Zr6MnTe2 (P-62m), -1.5% biaxial strain in the (10-10) plane
functional: PBE
magnetic moment: 0.13 μ_B/atom